| crystal | space group | case | theory | remark | result |
|---|---|---|---|---|---|
| CoFeS4 | P21/c | - | r²SCAN + spin-orbit coupling | - | orbital moment per Co atom for M ∥ [1 0 0.28] 0.034 μ_B; orbital moment per Fe atom for M ∥ [1 0 0.28] 0.002 μ_B; m_orb(Co) for M ∥ b 0.035 μ_B |
| Ti₃Mn₂Fe | P4/mmm | - | r2SCAN meta-GGA | - | mean spins by Hirshfeld partitioning (Mn) 1.81 μB; mean spins by Hirshfeld partitioning (Fe) 1.27 μB |
| Sc2Ru3Zn | R-3m | - | r²SCAN + spin-orbit coupling | - | magnetocrystalline anisotropy constant 0.30 MJ/m³; magnetic anisotropy energy (MAE) 0.061 meV per magnetic atom |
| Ca₃MgO₄ | Cmmm | vanadium dopant on a magnesium site | r²SCAN with HSE06 band edges | Its formation energy is below zero at every Fermi level, so either the crystal takes up this defect in bulk, or a competing phase that would limit it isn't listed | no-phonon line energy for hole trapping by the defect in charge state 0 3.20 eV; structural relaxation energy after a defect of charge 0 captures a hole 1.27 eV; mean phonon energy Eph for capture of a hole by the 0 charge state 55 meV; Huang–Rhys factor S (lower bound, hole capture, q = 0) 23.0; classical hole capture barrier (q = 0) 0.73 eV; emission peak energy for radiative hole capture in charge state 0 1.93 eV |
| Al₁₁O₁₅N | P1 | sulfur dopant on a nitrogen site, Δμ at the growth limit of lowest defect ΔHf | r²SCAN with HSE06 band edges | further charges may be stable | E_f(q = +1, EF = E_VBM) -1.19 eV |
| Hg₂MoF₅ | C2/m | - | r²SCAN+U | - | Hg-site Vzz -16.3 ×10²¹ V/m²; (Vxx − Vyy)/Vzz at the Hg site 0.59; magnitude of the Hg quadrupole coupling constant 153 MHz; maximum mercury nuclear quadrupole resonance (NQR) frequency 80.8 MHz; Mo-site Vzz -2.67 ×10²¹ V/m²; (Vxx − Vyy)/Vzz at the Mo site 0.66 |
| SrTiTeO₆ | P312 | - | r2SCAN meta-GGA | - | 1D u_rms(Sr) at 298 K 0.090 angstrom; 1D u_rms(Ti) at 298 K 0.079 angstrom; 1D u_rms(Te) at 298 K 0.067 angstrom; 1D u_rms(O) at 298 K 0.089 angstrom |
| LiFePO4 | Pnma | at 300 K | r²SCAN+U | - | upper cut-off frequency enclosing 90% of the integrated spectral thermal conductivity κ(ω) 221 cm^-1 |
| La₁₂Co₆Pd | Im3̄ | - | r²SCAN + spin-orbit coupling | - | La orbital magnetic moment (spin quantization axis along c) -0.004 μ_B |
| LiMgIrO₄ | Imma | Ir-193 Mossbauer data | r2SCAN meta-GGA | - | quadrupole splitting ΔEQ of Ir -0.84 mm/s; Ir-site Vzz -5.20 ×10²¹ V/m²; (Vxx − Vyy)/Vzz at the Ir site 0.56 |
| rhombohedral LaAlO₃ | - | vacancy on the aluminum sublattice | PBE0 | - | metastable transition level ε(-/0) measured from the VBM 1.55 eV; metastable transition level ε(2-/-) measured from the VBM 1.65 eV; metastable transition level ε(3-/2-) measured from the VBM 1.25 eV |
| ordered GeSe₀.₅S₀.₅ | Pmc2₁ | vacancy on the selenium sublattice | HSE06 hybrid DFT | - | transition level ε(0/2+) measured from the VBM 0.52 eV; transition level ε(0/2+) measured down from the CBM 1.03 eV |
| film of R3m NiS(112̄0) on Pna2₁ MgSiN₂(010) | - | - | r²SCAN+rVV10 with HSE06 band edges | this method failed a lab check: a barrier's change between two metals on one substrate | Schottky barrier height for electrons 3.70 eV; Schottky barrier height for holes 1.89 eV |
| CaCoIrGe₂ | I4̄m2 | Ir-193 Mossbauer data | r2SCAN meta-GGA | - | quadrupole splitting ΔEQ of Ir 0.50 mm/s; Ir-site Vzz 3.21 ×10²¹ V/m²; (Vxx − Vyy)/Vzz at the Ir site 0.11 |
| BaLa3Ti4O12 | P1 | - | r²SCAN+U | - | electron density-of-states effective mass 1.9 mₑ; 300 K effective density of conduction-band states NC 6.4e+19 cm⁻³; separation between the spin-up and spin-down conduction band minima 0.06 eV; hole mass 4.0 mₑ; hole DOS mass mdh 2.9 mₑ |
| Ag₃BiCd₂O₆ | C2/m | tungsten dopant on a bismuth site, at the chemical potentials of the host's decomposition phases | r²SCAN with HSE06 band edges | further charges may be stable | E_f(q = +1, EF = E_VBM) -0.01 eV |
| Ba₆RhAg | R3̄ | - | r2SCAN meta-GGA | - | Ba-site Vzz -6.42 ×10²¹ V/m²; (Vxx − Vyy)/Vzz at the Ba site 0.34; magnitude of the Ba quadrupole coupling constant 36.6 MHz; maximum barium nuclear quadrupole resonance (NQR) frequency 18.7 MHz; Rh-site Vzz -0.28 ×10²¹ V/m²; (Vxx − Vyy)/Vzz at the Rh site 0.00 |
| SrMnAuP | P4/nmm | Au-197 Mossbauer data | r2SCAN meta-GGA | - | quadrupole splitting ΔEQ of Au 4.37 mm/s; Au-site Vzz 41.2 ×10²¹ V/m²; (Vxx − Vyy)/Vzz at the Au site 0.00 |
| KHgI₃·H₂O | Pna2₁ | - | r²SCAN+rVV10 | - | magnitude of the Hg quadrupole coupling constant 160 MHz; maximum mercury nuclear quadrupole resonance (NQR) frequency 89.3 MHz |
| 21H-SiC | - | p-type carriers | HSE06 + spin-orbit coupling | - | Seebeck coefficient at 900 K and a carrier concentration of 1e+18 cm⁻³ 752 μV K⁻¹; Seebeck coefficient at 900 K and a carrier concentration of 1e+19 cm⁻³ 554 μV K⁻¹; Seebeck coefficient at 900 K and a carrier concentration of 1e+20 cm⁻³ 357 μV K⁻¹; Seebeck coefficient at 900 K and a carrier concentration of 1e+21 cm⁻³ 168 μV K⁻¹ |
| single-layer HfSe₂ supported on Al(110) | - | - | r²SCAN+rVV10 | - | sheet-induced vacuum level shift 0.827 eV |
| Zn₄OS₃ | P4̄3m | - | r2SCAN meta-GGA | signs depend on the cell's orientation | electronic contribution to the Pockels coefficient r41 -0.12 pm/V |
| NbCoRh₂ | P4/mmm | - | r2SCAN meta-GGA | With all its spins parallel, the crystal lies 2.7 meV per spin above this order in r2SCAN, which is far more than in the model. So its spins don't follow the model, and none of these values can be relied on | ΘCW 328 K |
| Mg₃V₂O₈ | R3̄m | silicon dopant on a vanadium site, Δμ at the growth limit of lowest defect ΔHf | r²SCAN with HSE06 band edges | further charges may be stable | formation energy for EF in the middle of the band gap 1.42 eV |
| C₄H₄Li₂O₆ | C222₁ | at 300 kelvin | r²SCAN+rVV10 | - | median group speed of heat-carrying modes in the direction of poorest heat conduction 1.4 km s⁻¹ |
| LaNiOs | Imma | - | r2SCAN meta-GGA | - | Os-site Vzz -19.6 ×10²¹ V/m²; (Vxx − Vyy)/Vzz at the Os site 0.58; magnitude of the Os quadrupole coupling constant 407 MHz; maximum osmium nuclear quadrupole resonance (NQR) frequency 214 MHz |
| BaSr₇Ca₄ | Cm | - | r2SCAN meta-GGA | - | N(EF) 0.57 per eV per atom; unenhanced Sommerfeld coefficient γ 16.2 mJ/(mol K²) |
| Cs₄RuO₅ | C2 | - | r2SCAN meta-GGA | - | total magnetic moment per atom 0.00 μB/atom |
| cubic diamond (C) | - | substitutional phosphorus impurity adjacent to a substitutional phosphorus impurity | HSE06 hybrid DFT | - | association energy for p-type limit, EF = Ev (positive means attraction) -2.71 eV; association energy for EF = Ev + Eg/2 (positive means attraction) -2.71 eV |
| single-layer ZrNCl supported on Bi(011̄2) | - | - | r²SCAN+rVV10 | - | interlayer distance 3.438 angstrom; sheet-induced vacuum level shift 0.698 eV |
| TiCu₂Au₂ | C2/m | Au-197 Mossbauer data | r2SCAN meta-GGA | - | quadrupole splitting ΔEQ of Au -0.95 mm/s; Au-site Vzz -8.26 ×10²¹ V/m²; (Vxx − Vyy)/Vzz at the Au site 0.70 |
| SmAuPb | P6₃/mmc | Au-197 Mossbauer data | r2SCAN meta-GGA | - | quadrupole splitting ΔEQ of Au 1.83 mm/s; Au-site Vzz 17.2 ×10²¹ V/m²; (Vxx − Vyy)/Vzz at the Au site 0.00 |